We ran GGA-PBEsol on an ultrathin sheet of Bi₂SeTe₂ and found that its mean distance to the nearest neighbour is 3.001 Å, its height between the outermost atoms is 7.368 Å, its lattice constant a is 4.267 Å and its mean distance from the Bi site to its 6 nearest neighbours is 3.083 Å.
We ran rev-vdW-DF2 on GeBi2Sb2I2 (space group R-3m) (-2.4% biaxial strain in the (0001) plane, other dimensions held) and found that its mean distance to the nearest neighbour is 3.068 Å, its shortest distance from Ge to its first shell of neighbours is 2.946 Å and its longest distance from Ge to its first shell of neighbours is 2.946 Å.
When ZrTiV2O8 (space group C222) (-1.5% uniaxial strain along [100], other dimensions held) is calculated with GGA-PBEsol, the mean distance to the nearest neighbour is 1.904 Å, the shortest distance from V to its first shell of neighbours is 1.896 Å and the longest distance from V to its first shell of neighbours is 1.928 Å.
When Rb8GaNbO8 (space group P-1) (on the lattice of K8GaNbO8) is calculated with GGA-PBE, the mean distance to the nearest neighbour is 2.265 Å and the mean distance from the Rb site to its 4 nearest neighbours is 2.734 Å.
When MoPtS₄ (space group P6̄m2) (in the MoPtSe₄ lattice) is calculated with rVV10, the mean distance to the nearest neighbour is 2.491 Å and the mean distance from the S site to its 3 nearest neighbours is 2.491 Å.
We ran GGA-PBEsol on O₆Si₂Zr (space group C222) (uniaxial ε_[010] = -3%, ε⊥ = 0) and found that its mean distance to the nearest neighbour is 1.650 Å, its shortest distance from Zr to its first shell of neighbours is 1.936 Å and its longest distance from Zr to its first shell of neighbours is 1.936 Å.
When Ba₂MnSb₄Ti (space group I4̄m2) (+1.5% [110]/[001] shear strain) is calculated with GGA-PBE (remark: doubtful), the mean distance to the nearest neighbour is 3.048 Å, the shortest distance from Sb to its first shell of neighbours is 2.756 Å and the longest distance from Sb to its first shell of neighbours is 3.152 Å.
We ran r²SCAN on Ru₅TiW₄ (space group P4/mmm) (in the TiNb₄Ru₅ lattice) and found that its mean distance to the nearest neighbour is 2.711 Å and its mean distance from the W site to its 14 nearest neighbours is 2.921 Å.
When Al₃Ga₅S₂Se₆ (space group P3m1) ((0001)-plane biaxial strain: +2%, cell clamped out of plane) is calculated with PBE+D3(BJ), the mean distance to the nearest neighbour is 2.457 Å, the shortest distance from Al to its first shell of neighbours is 2.468 Å and the longest distance from Al to its first shell of neighbours is 2.565 Å.
When AlNbO₆Pb₂ (space group Pmm2) (in the ScPb₂NbO₆ lattice) is calculated with GGA-PBE, the mean distance to the nearest neighbour is 2.017 Å and the mean distance from the Al site to its 5 nearest neighbours is 2.003 Å.
We ran GGA-PBEsol on Al₂Pt (space group Fm3̄m) (in the Al₂Cu lattice) and found that its mean distance to the nearest neighbour is 2.485 Å and its mean distance from the Pt site to its 8 nearest neighbours is 2.485 Å.
We ran GGA-PBE on AsNb₄P₃ (space group Cm) ((100)-plane biaxial strain: +1.6%, cell clamped out of plane) and found that its mean distance to the nearest neighbour is 2.576 Å, its shortest distance from P to its first shell of neighbours is 2.560 Å and its longest distance from P to its first shell of neighbours is 2.612 Å.
When a sheet of WS2 (+3% biaxial strain in its plane) is calculated with GGA-PBEsol, the mean distance to the nearest neighbour is 2.419 Å, the height between the outermost atoms is 3.415 Å, the shortest distance from W to its first shell of neighbours is 2.395 Å and the longest distance from W to its first shell of neighbours is 2.813 Å.
When GeNi₄Si₃ (space group Pm) (+3.6% [001]/[100] shear strain) is calculated with GGA-PBEsol, the mean distance to the nearest neighbour is 2.280 Å, the shortest distance from Ni to its first shell of neighbours is 2.240 Å and the longest distance from Ni to its first shell of neighbours is 2.745 Å.
When an ultrathin sheet of ClGa₂ITe₂ (biaxial strain ε∥ = +0.75%) is calculated with GGA-PBEsol, the mean distance to the nearest neighbour is 2.465 Å, the height between the outermost atoms is 5.548 Å, the shortest distance from Ga to its first shell of neighbours is 2.207 Å and the longest distance from Ga to its first shell of neighbours is 2.663 Å.
When Si2GeO6 (space group C222) (+2.25% biaxial strain in the (001) plane, other dimensions held) is calculated with GGA-PBEsol, the mean distance to the nearest neighbour is 1.646 Å, the shortest distance from Ge to its first shell of neighbours is 1.747 Å and the longest distance from Ge to its first shell of neighbours is 1.747 Å.